HSE06+rVV10 on r2SCAN+rVV10 geometries gives single Pt atom on suspended monolayer h-BN with a B monovacancy, 4% biaxial tension applied (remark: the same calculation in r2SCAN+rVV10 missed its lab check) a binding energy (at its deepest site, against the free atom, positive if bound) of 7.30 eV, an energy relative to the free atom (at the transition state for passing through) of -6.56 eV, an energy relative to an adatom on the pristine sheet (at its deepest site) of -5.46 eV and an energy relative to an adatom on the pristine sheet (at the transition state for passing through) of -4.72 eV.
LAK ΔSCF on r2SCAN geometries gives an O atom (neighbours Ga at 1.81 Å (which has 4 O), Ga at 1.85 Å (4 O), Zn at 1.96 Å (4 O)) in low-density a-InGaZnO4 (ρ = 4.75 g/cm³) (defect-free, quenched sample 5) (remark: not checked against measurements; a learned potential made the glass) a core-level O 1s binding-energy shift (relative to its element's mean in the defect-free film) of 0.35 eV.
HSE06 hybrid DFT predicts that Si-site P in α-quartz silica (net spin 1 μB at charge 0 and 0 μB at charge -1, in a metastable form at charge 0) (remark: one charge is never the lowest (negative U)) has a mass-weighted displacement ΔQ between the charge states (0/-1) of 8.03 amu^½ Å and a largest displacement of an atom between the charge states (0/-1) of 1.26 Å.
ωB97M-V/C-PCM//B3LYP-D4 gives the aqueous cleavage of the Si-N bond of SiF3-NHSiH3 (a cluster model of silicon nitride) by H2SO4 (3 further explicit waters, etchant at 1 mol/L, its parts already together, associative path) (remark: this method missed its lab check; the change with temperature is unreliable; rough, as its top isn't a saddle; ωB97M-V's Si-N barriers are far below those from measured etch rates) a log10 of the Eyring rate per bond in s⁻¹ (80 °C, 1 mol/L of preassociated etchant) of 5.2 and a log10 of the Eyring rate per bond in s⁻¹ (160 °C, 1 mol/L of preassociated etchant) of 4.8.
B2GP-PLYP-D3(BJ)//ωB97X-D3(BJ) gives the gas-phase reaction e + TeHBr → TeBr + H⁺ + 2e (remark: not checked against measurements) a thermochemical threshold energy at 0 K of 16.03 eV.
r2SCAN+rVV10 predicts that Sr/Ti co-substituted wurtzite AlN with cation-site fractions of 4.17% Sr and 4.17% Ti (stress-free, one quasi-random Al44Sr2Ti2N48 cell) (remark: this method missed its lab check) has an electromechanical coupling kt² of 7.7 %.
PBE0-D3(BJ) predicts that the gas-phase reaction SnMe3(nBu) → SnHMe3 + C4H8 (C4H8: 1-butene) has a magnitude of the transition state's imaginary frequency of 811 cm-1, a C-H distance in the transition state (breaking bond) of 1.800 Å, a Sn-C distance in the transition state (breaking bond) of 2.483 Å and a Sn-H distance in the transition state (forming bond) of 1.933 Å.
HSE06 hybrid DFT predicts that a complex of substitutional Zn and substitutional As in diamond cubic silicon (space group Fd-3m, no. 227) (charge +1, spin 1, about C3v symmetry, nucleus: Si with 4 Si at 2.35 to 2.37 Å, 3.86 Å from the atom with the most spin, mean of 6 alike) (remark: the ground state is unsure; probably depends on the cell's size; the isotropic part lacks core polarization) has a principal ²⁹Si hyperfine value (smallest in size) of 1.54 MHz, a principal ²⁹Si hyperfine value (middle in size) of 2.25 MHz and a principal ²⁹Si hyperfine value (largest in size) of -4.96 MHz.
HSE06 on r2SCAN geometries predicts that an In atom (bonded to 5 O; 2.84 Å from the defect) at an O vacancy (charge +2; the missing O was bonded to 1 In, 1 Ga and 1 Zn; nearest metals In at 2.8 Å, Zn at 2.9 Å, Ga at 3.1 Å, In at 3.3 Å and Ga at 3.5 Å) in non-crystalline In–Ga–Zn oxide with [In]:[Ga]:[Zn] = 2:3:1 (remark: such values missed their lab check, which had only other elements; a learned potential made the glass; includes a lasting rearrangement of the glass) has a quadrupole coupling C_Q of ¹¹⁵In of 490 MHz.
harmonic transition-state theory on RPBE//rev-vdW-DF2 gives the reaction CH3CH* → CH2CH* + H* on Mo(110) a log10 of the forward rate constant in s⁻¹ (200 °C) of 11.4, a log10 of the forward rate constant in s⁻¹ (300 °C) of 11.7, a log10 of the forward rate constant in s⁻¹ (400 °C) of 11.9 and a log10 of the backward rate constant in s⁻¹ (300 °C, per site at unit coverages) of 5.9.
HSE06 ΔSCF on r2SCAN geometries gives an O atom (neighbours In at 2.07 Å (which has 5 O), In at 2.12 Å (5 O), In at 2.16 Å (5 O); 2.6 Å from the defect) at an O vacancy (charge +2; the missing O was bonded to 3 In and 1 Zn; nearest metals Zn at 2.3 Å, In at 2.3 Å, In at 2.4 Å, In at 2.7 Å and Zn at 3.1 Å) in non-crystalline In–Ga–Zn oxide with [In]:[Ga]:[Zn] = 10:1:1 (remark: not checked against measurements; a learned potential made the glass; without the cell's charged background, about 0.2 eV higher per unit of positive charge) a core-level O 1s binding-energy shift (relative to its element's mean in the defect-free film) of 0.43 eV.
transition-state theory on r2SCAN+rVV10 predicts that bis(acetylacetonato)dicarbonylruthenium adsorbed on β-Si3N4(0001) surface terminated with 6.0 OH nm⁻² and 6.0 NH nm⁻² (1.50 nm² cell) (remark: not checked against measurements; the slab has a lower form) has a Arrhenius activation energy of molecular desorption (250 °C) of 0.81 eV, a log10 of the prefactor of molecular desorption in s⁻¹ (250 °C) of 19.6, a log10 of the rate constant of molecular desorption in s⁻¹ (150 °C) of 10.0, a log10 of the rate constant of molecular desorption in s⁻¹ (250 °C) of 11.8 and a log10 of the rate constant of molecular desorption in s⁻¹ (350 °C) of 13.1.